First-principles data

melt-quenched amorphous InGaZnO4 (quench rate 3 K/ps), Ga atom (bonded to 4 O; 3.63 Å from the defect) at interstitial H (charge +1; as a hydroxyl; nearest metals Ga at 2.5 Å, Ga at 2.5 Å, In at 2.7 Å, In at 2.7 Å and In at 3.0 Å) by r2SCAN (remark: not checked against measurements; a learned potential made the glass; without the cell's charged background, about 0.2 eV higher per unit of positive charge; with the core hole its sign may differ) -> initial-state Ga 1s core-level binding energy shift relative to the Ga average in the defect-free film 0.19 eV, initial-state Ga 1s core-level binding energy shift relative to the same atom in the defect-free structure 0.03 eV